hybrid DFT (HSE06) predicts that an Ag(Cd) center in Cd₂GeAs₄ (space group Pnma, #62) (1 in every 8 substituted) has a calculated maximum bandgap in the neighbourhood of the Fermi energy of 0.425 eV and a calculated gap between the highest occupied and lowest unoccupied levels of 0.000 eV.

DFT (r2SCAN) gives a neutral Va(Cu) center in Rb₂CuF₅ (space group P4/mmm, #123) (32-atom supercell, elemental reference states) a formation energy E_f of 8.2 eV.

N12 gives a Si(Te) center in Cu₂HgSnTe₄ (space group I4̄2m, #121) (1 in every 16 substituted) a substitutional energy of 1.9 eV.

DFT (r2SCAN) predicts that CaNbIr₂Al (space group I4̄m2, #119) has a lattice parameter a of 4.167 Å and a length of lattice vector c of 11.11 Å.

DFT (r2SCAN) gives the (001) facet of TiSe₂ (space group Fd3̄m, #227) (5.0 Å thick film) a surface formation energy of 0.4 J/m2.

DFT (r2SCAN) predicts that a Ga(Pt) center (next to 8 Co and 4 Pt) in Co₄Pt₅ (space group I4/mmm, #139) (1 in every 15 substituted) has a lattice parameter a of 8.086 Å, a length of lattice vector c of 3.727 Å, a mean dopant-site bond length (CN = 12) of 2.684 Å and a per-atom volume change ΔV/V_0 of -0.472 %.

N12 gives a neutral Cᵢ center in PtAgCuAl₉ (space group P4mm, #99) (48-atom supercell) an electronic density of states near the Fermi level (within about 0.4 eV) of 0.313 states/eV per atom.

HISS gives the (110) facet of HgZnSSe (space group P222₁, #17) (8.1 Å thick film) a calculated E_g (direct) of 2.562 eV.

rMS-RPBEl predicts that a neutral Nᵢ center in Zr₃Rh₂AuAl₃ (space group P6̄2m, #189) (27-atom supercell) (remark: doubtful: the average over energy may be far from the value at the Fermi level itself, and can even change the other way) has an electronic density of states near the Fermi level (within about 0.4 eV) of 0.407 states/eV per atom.

r2SCAN+rVV10 gives a sheet of MnC2O6 (space group R-3) (2 layers) an ionisation energy of 8.1 eV.

r2SCAN+D3(BJ) predicts that a nanosheet of VOBr₂ (space group Immm, #71) (1 layer thick) has a mean nearest-neighbour distance of 2.168 Å, a thickness d from the bottommost to the topmost atom of 3.559 Å, a lattice parameter a of 3.585 Å and a lattice parameter b of 3.637 Å.

HSE06+D3(BJ) predicts that an In(Nb) center in Ta₂NbMoSe₈ (space group P6̄m2, #187) (1 in every 4 substituted) (remark: doubtful: it includes the strain energy of another functional's geometry) has a substitutional energy of 3.2 eV.